Calculated properties

Calculations on PtNiAl₂ [Fm3̄m] with r2SCAN yield a B_0 of 194 GPa.